DFT results

[Fe(C<sub>2</sub>H<sub>3</sub>N<sub>3</sub>)<sub>2</sub>(OH)(H<sub>2</sub>O)<sub>3</sub>]²⁺(aq) (octahedral, sextet, ligand bound by 2 ring N, protonated at ring N ×2; ligand, in any protonation state: 1,2,4-triazole) was studied in ωB97M-V/SMD//B3LYP-D4 with no outer waters, where its IAO-derived charge on the iron atom equals 1.88 e, its mean intrinsic atomic orbital charge per 1,2,4-triazole ligand equals 0.20 e, its net charge of the coordinated OH group in the intrinsic atomic orbital basis equals -0.56 e, its average H2O ligand charge (IAO) equals 0.10 e, its IAO charge on the most positive H equals 0.443 e and its Fe atomic spin density equals 4.29.